Crystal	Space group	System	Theory	Result
ZnCu2WO4	P4/mmm	-	rev-vdW-DF2	atomic volume 10 Å³/atom
rhombohedral In₆WO₁₂	No. 148	+1.5% biaxial strain parallel to (0001)	MACE-MPA-0 (machine-learned potential)	strain energy Es 3.939 meV atom⁻¹; average in-plane stress (tensile positive) 3.188 GPa